Calculated properties

- Si-N bond-breaking reaction in wet etching of silicon nitride (modeled as a Si(OH)$_{3}$-N(SiH$_{3}$)$_{2}$ cluster) by aqueous HF$_{2}$⁻ with NH$_{4}$⁺, associative route in 1 M pre-associated etchant with 3 extra explicit solvent waters: ωB97M-V/C-PCM//B3LYP-D4 (remark: this method missed its lab check) Gibbs energy of the first intermediate relative to the separated reactants (adduct, 25 °C) 30.1 kJ/mol
- bare Ni(111), ordered monolayer of the thiol C18H38S (R-SH → RS* + ½ H2, R = octadecyl), 5.5 molecules per nm², 2 per cell: BEEF-vdW on rev-vdW-DF2 geometries (remark: not checked against measurements; uncertain by about 0.2 μB) change in the ferromagnetic slab's spin moment on coating -0.3 μB per molecule
- MgZn3Se4 in P-43m, interstitial Ta, an ordered alloy: DD-RSH-CAM (remark: a lower state may be missing; spin-orbit coupling matters here, and is left out; less sure for a partly filled d or f shell; this method missed its lab check) transition level above valence band (+3/+2) 0.80 eV, transition level below conduction band (+3/+2) 2.57 eV, transition level above valence band (+2/+1) 2.62 eV, transition level below conduction band (+2/+1) 0.75 eV
- InP (110) surface, no adsorbates, etch step COF2(g) → COF (on 1 P) + F (on 1 In) (COF2 breaking its C-F bond), 1.47 nm² supercell: r2SCAN+rVV10 zero-point correction to the reaction energy (from the separated reactants to the product) -0.02 eV
- CH$_{3}$N(CH$_{3}$)CH(O)CHN(CH$_{3}$)CH$_{3}$* dissociation to CH$_{3}$N(CH$_{2}$)CHCH(O)N(CH$_{3}$)CH$_{3}$* + H* at the (0001) surface of cobalt: RPBE//rev-vdW-DF2 activation barrier from the adsorbed reactant 0.95 eV
- Pb-doped Si (Fd-3m, 3.9×10²⁰ cm⁻³, 0.781 at.% substitutional Pb), periodic array of neutral dopants, at the undoped r2SCAN lattice, no spin-orbit coupling: r2SCAN (remark: not checked against measurements) number of free carriers per dopant in the host's bands 0.00
- reaction TiCpCl2* → TiCpCl* + Cl* on Si/Ti-terminated C54-TiSi2(131) (axes a < b < c): r2SCAN+rVV10//rev-vdW-DF2 (remark: this method puts whole depositions too far uphill) reaction energy (each species adsorbed separately) -0.20 eV
- a-Al$_{2}$O$_{3}$/a-InGaZn$_{4}$O$_{7}$ stack, O atom (bonded to 1 Al at 1.71 Å and 2 Zn at 1.90 to 1.93 Å; 4.3 Å from the defect's centre; 0.1 Å into the amorphous Al2O3 from the interface) at an O vacancy with 2 N in place of 2 O beside it (charge 0; 1.3 Å into the amorphous Al2O3 from the interface) in a stack: HSE06 ΔSCF (remark: atoms' shifts narrowly missed their lab check; one small model of the interface; includes a wider rearrangement of the stack; atoms move off their sites) core-level O 1s binding-energy shift (relative to the mean line inside the amorphous Al2O3 without the defect) -1.05 eV
- α-cristobalite SiO$_{2}$(101) with 4.9 Q³ silanols/nm², N atom (in C6H18N3Zr; bonded to 2 C and Zr; one of 2 alike) of the adsorbed product of the step O-Zr(NEtMe)3* + NH3 → O-Zr(NH2)(NEtMe)2* + HNEtMe (earlier: Zr(NEtMe)4 binds at O-H and loses NEtMe as HNEtMe), adsorbate coverage of 0.61 per nm²: r2SCAN ΔSCF on r2SCAN+rVV10 geometries (remark: not checked against measurements; the product may have lower forms) core-level N 1s binding-energy shift (relative to N bonded to 2 C and Zr in gaseous Zr(NEtMe)4) 0.20 eV, initial-state part of the N 1s shift (relative to N bonded to 2 C and Zr in gaseous Zr(NEtMe)4) 0.66 eV, final-state (screening) part of the N 1s shift (relative to N bonded to 2 C and Zr in gaseous Zr(NEtMe)4) -0.46 eV
- O$_{2}$* → 2 O* on O-precovered Ir(211) (9.1 O/nm²), supercell area of 1.09 nm²: rev-vdW-DF2 (remark: this method missed its lab check on clean surfaces' barriers; the layer rearranges into a higher form than its reference, and a lower one may exist; the layer has a lower arrangement that the search missed; the search may have missed a lower arrangement of the layer) activation barrier from the adsorbed reactant 0.22 eV, reverse activation barrier from the separately adsorbed products 1.50 eV
- subsurface interstitial N under the Sc-terminated ScSi(010) surface, axes c < a < b, 1.7 N atoms/nm², most stable site up to 2.15 Å deep: rev-vdW-DF2 height of N above the clean surface's top atoms -2.35 Å, distance from N to the nearest Si 1.73 Å, distance from N to the nearest Sc 2.08 Å, Bader charge of N -1.95 e
- Si-rich a-SiN:H with 13 at.% H (Si$_{52}$N$_{56}$H$_{16}$ model), reaction Si-N + HCl → Si-Cl + H-N of one molecule with one Si-N bond, product, representative 1.75 Å bond, attacked Si with 1 H + 3 N neighbours, leaving N with 3 Si neighbours at 108° and 133° to the bond: r2SCAN+rVV10 (remark: the glass is a bond-switching model) Bader charge of the attacked Si 2.95 e, Bader charge of the leaving N -1.95 e, Bader charge of the molecule's Cl -0.77 e, Bader charge of the transferred H 0.41 e